| compound | space group | experiment | method | result |
|---|---|---|---|---|
| orthorhombic InN3W | Cmme, #67 | - | r2SCAN | density 5.78 g/cm³; energy above competing phases 143 meV/atom; cohesive energy 5.13 eV/atom |
| Co5Pt | R32 | - | r2SCAN | density 11.68 g/cm³; energy above competing phases 49 meV/atom; cohesive energy 4.91 eV/atom; states at Fermi level 0.68 per eV per atom |
| SrCa2In2N4 | C2/c | - | r2SCAN | density 5.09 g/cm³; energy above competing phases 146 meV/atom; cohesive energy 3.90 eV/atom |
| Ti2O3 | Pbcn | Ti2O3 (R-3c): density = 4468 kg/m³ | r2SCAN+U | density 4.57 g/cm³; energy above competing phases 22 meV/atom |